When a Sc atom occupying a Mg lattice site complexed with a B atom occupying a Mg lattice site in rocksalt MgO (charge +1, spin 1/2, about Cs symmetry, nucleus: Sc with 6 O at 2.04 to 2.19 Å, part of the defect, 3.45 Å from the atom with the most spin) is calculated with DD-PBE0 on HSE06 geometries (remark: transition-metal guests' couplings missed their lab check), the isotropic ⁴⁵Sc hyperfine coupling a is -2.11 MHz and the axial ⁴⁵Sc hyperfine coupling b (A∥ = a + 2b) is 0.44 MHz. When Sc on Zr's site next to Ti on Zr's site in monoclinic ZrO2 (P21/c) (charge 0, spin 1/2, about C1 symmetry, nucleus: Sc with 7 O at 2.12 to 2.34 Å, part of the defect, 2.19 Å from the atom with the most spin) is calculated with PBEsol on HSE06 geometries (remark: transition-metal guests' couplings missed their lab check; a lower, rearranged state exists), the isotropic ⁴⁵Sc hyperfine coupling a is -8.87 MHz and the axial ⁴⁵Sc hyperfine coupling b (A∥ = a + 2b) is 0.37 MHz. When a Li interstitial defect complexed with a Sc atom occupying a Hf lattice site in m-HfO2 (charge +1, spin 1/2, about C1 symmetry, nucleus: Sc with 7 O at 2.04 to 2.27 Å and 1 Li at 2.43 Å, part of the defect, 2.19 Å from the atom with the most spin) is calculated with PBEsol on HSE06 geometries (remark: transition-metal guests' couplings missed their lab check), the isotropic ⁴⁵Sc hyperfine coupling a is -7.15 MHz and the axial ⁴⁵Sc hyperfine coupling b (A∥ = a + 2b) is 0.29 MHz. When Li on Ga's site next to Sc on Ga's site in wurtzite GaN (P63mc) (charge -1, spin 1/2, about C1 symmetry, nucleus: Sc with 4 N at 1.99 to 2.11 Å, part of the defect, 4.65 Å from the atom with the most spin) is calculated with r2SCAN on HSE06 geometries (remark: transition-metal guests' couplings missed their lab check), the isotropic ⁴⁵Sc hyperfine coupling a is 1.51 MHz and the axial ⁴⁵Sc hyperfine coupling b (A∥ = a + 2b) is 1.12 MHz.